At the rev-vdW-DF2 level, trigonal HfMo3Se2Te6 in P3m1 (-1.2% uniaxial strain along [0001]) shows a density of states within about 0.4 eV of the Fermi energy of 0.283 states/eV per atom.
According to r2SCAN+D3(BJ), monoclinic SbS2 in C2/m has a cell volume per atom of 23.8 Å³/atom.
According to r²SCAN, rhombohedral LiSc2BiO6 in R3 (R3 order with 12% unlike pairs) has an average electron effective mass of 0.51 mₑ.
According to rev-vdW-DF2, Na2PdBr6 in R-3 (on the lattice of Na2PdCl6) has a VRH shear modulus G of 13.10 GPa, a Young's modulus (Voigt–Reuss–Hill average) of 36.08 GPa, a single-crystal elastic constant C11 of 66.52 GPa, a single-crystal elastic constant C12 of 39.02 GPa and a single-crystal elastic constant C13 of 42.26 GPa.